Calculated properties

Q: What does r2SCAN meta-GGA give for Sr2TaO4 (I4/mmm)?
A: The D(E<sub>F</sub>) with spin-orbit interaction is 0.26 per eV per atom.

Q: What does r2SCAN meta-GGA give for Ta4Fe2N (Fd-3m)?
A: The D(E<sub>F</sub>) with spin-orbit interaction is 0.46 per eV per atom and the atomization energy per atom with SOC is 6.83 eV atom⁻¹.

Task: estimate the r2SCAN+rVV10 result for Sb2 Sn1 Te4 (R-3m, No. 166).
Answer: D(E<sub>F</sub>) with spin-orbit interaction 0.001 per eV per atom

Task: estimate the r2SCAN meta-GGA result for Au5 Ca6 P1 (Immm, No. 71).
Answer: D(E<sub>F</sub>) with spin-orbit interaction 0.43 per eV per atom

Task: estimate the r2SCAN meta-GGA result for Mn3 Nb2 Ta1 (P4/mmm, No. 123).
Answer: D(E<sub>F</sub>) with spin-orbit interaction 0.27 per eV per atom and atomization energy per atom with SOC 5.02 eV atom⁻¹

Q: What does r2SCAN meta-GGA give for Ag1 Au5 Mg6 (Cmmm, No. 65)?
A: The D(E<sub>F</sub>) with spin-orbit interaction is 0.27 per eV per atom.

Task: estimate the r2SCAN meta-GGA result for Ir1 Ru1 V6 (Amm2, No. 38).
Answer: D(E<sub>F</sub>) with spin-orbit interaction 0.58 per eV per atom and atomization energy per atom with SOC 5.45 eV atom⁻¹

Task: estimate the r2SCAN meta-GGA result for Ba1 Pd3 Pt2 (P6/mmm, No. 191).
Answer: D(E<sub>F</sub>) with spin-orbit interaction 0.83 per eV per atom

Q: What does r2SCAN meta-GGA give for Al3 Au1 Ca3 Ge2 (P-62m, No. 189)?
A: The D(E<sub>F</sub>) with spin-orbit interaction is 0.13 per eV per atom.

Q: What does r2SCAN meta-GGA give for Nb14 Pt1 W1 (Cmmm, No. 65)?
A: The D(E<sub>F</sub>) with spin-orbit interaction is 0.89 per eV per atom and the atomization energy per atom with SOC is 6.47 eV atom⁻¹.

Q: What does r2SCAN meta-GGA give for Ni2 Pd2 Pt5 (C2/m, No. 12)?
A: The D(E<sub>F</sub>) with spin-orbit interaction is 0.94 per eV per atom.

Q: What does r2SCAN meta-GGA give for WMnPt6 (P4/mmm)?
A: The D(E<sub>F</sub>) with spin-orbit interaction is 0.45 per eV per atom and the atomization energy per atom with SOC is 5.59 eV atom⁻¹.

Q: What does r2SCAN meta-GGA give for Bi1 La5 Ni2 (I4/mcm, No. 140)?
A: The D(E<sub>F</sub>) with spin-orbit interaction is 0.89 per eV per atom.

Task: estimate the r2SCAN meta-GGA result for SrYPt2As2 (P63/mmc).
Answer: D(E<sub>F</sub>) with spin-orbit interaction 0.33 per eV per atom

Q: What does r2SCAN meta-GGA give for Ca1 Ge3 Ir6 Si1 (P-6m2, No. 187)?
A: The D(E<sub>F</sub>) with spin-orbit interaction is 0.32 per eV per atom.

Q: What does r2SCAN meta-GGA give for Au1 Ca1 Zn1 (Pnma, No. 62)?
A: The D(E<sub>F</sub>) with spin-orbit interaction is 0.50 per eV per atom.

Task: estimate the r2SCAN meta-GGA result for Bi1 Mg1 Zn4 (F-43m, No. 216).
Answer: D(E<sub>F</sub>) with spin-orbit interaction 0.29 per eV per atom

Q: What does r2SCAN meta-GGA give for ordered Ta<sub>2.5</sub>Nb<sub>2.5</sub>Ir (C2/m, No. 12)?
A: The D(E<sub>F</sub>) with spin-orbit interaction is 0.50 per eV per atom and the atomization energy per atom with SOC is 7.13 eV atom⁻¹.

Task: estimate the r2SCAN meta-GGA result for VCo4Pt (P6/mmm).
Answer: D(E<sub>F</sub>) with spin-orbit interaction 0.83 per eV per atom and atomization energy per atom with SOC 4.81 eV atom⁻¹

Task: estimate the r2SCAN meta-GGA result for Ge1 Hf1 Zn1 (I4/mmm, No. 139).
Answer: D(E<sub>F</sub>) with spin-orbit interaction 0.34 per eV per atom

Q: What does r2SCAN meta-GGA give for Au1 Mo2 V3 (P4/mmm, No. 123)?
A: The D(E<sub>F</sub>) with spin-orbit interaction is 0.65 per eV per atom.

Q: What does r2SCAN meta-GGA give for Fe5 Ta1 V4 (P4/mmm, No. 123)?
A: The D(E<sub>F</sub>) with spin-orbit interaction is 0.76 per eV per atom and the atomization energy per atom with SOC is 4.95 eV atom⁻¹.

Task: estimate the r2SCAN+rVV10 result for Ge1 La8 Sb3 Te4 (R-3m, No. 166).
Answer: D(E<sub>F</sub>) with spin-orbit interaction 0.42 per eV per atom

Task: estimate the r2SCAN meta-GGA result for Ir1 Rh1 V1 (Cmcm, No. 63).
Answer: D(E<sub>F</sub>) with spin-orbit interaction 0.73 per eV per atom and atomization energy per atom with SOC 5.88 eV atom⁻¹

Task: estimate the r2SCAN meta-GGA result for Cr1 Se4 Sn1 Zn1 (Imma, No. 74).
Answer: D(E<sub>F</sub>) with spin-orbit interaction 0.36 per eV per atom

Task: estimate the r2SCAN meta-GGA result for Au1 Sr4 Zn3 (Pmm2, No. 25).
Answer: D(E<sub>F</sub>) with spin-orbit interaction 0.74 per eV per atom

Q: What does r2SCAN+rVV10 give for Ba1 Bi2 Ga1 (P4/mmm, No. 123)?
A: The D(E<sub>F</sub>) with spin-orbit interaction is 0.32 per eV per atom.

Task: estimate the r2SCAN+rVV10 result for TlAg2Np3S8 (R3m).
Answer: D(E<sub>F</sub>) with spin-orbit interaction 0.22 per eV per atom

Task: estimate the r2SCAN meta-GGA result for TaVFe2 (P4/mmm).
Answer: D(E<sub>F</sub>) with spin-orbit interaction 0.82 per eV per atom and atomization energy per atom with SOC 5.37 eV atom⁻¹

Q: What does r2SCAN+rVV10 give for Cd2 Pu1 Rb2 Te4 (C2/m, No. 12)?
A: The D(E<sub>F</sub>) with spin-orbit interaction is 0.27 per eV per atom.

Q: What does r2SCAN meta-GGA give for Au4 Y1 Zr1 (P4/mmm, No. 123)?
A: The D(E<sub>F</sub>) with spin-orbit interaction is 0.30 per eV per atom.

Task: estimate the r2SCAN meta-GGA result for Au2 Sn1 Zr1 (P4/mmm, No. 123).
Answer: D(E<sub>F</sub>) with spin-orbit interaction 0.55 per eV per atom